Simulation summary

r2SCAN meta-GGA gives tetragonal Zr-Nb-Mn compound ZrNbMn₂ (P4/mmm) a formation energy per atom of 0.1 eV/atom.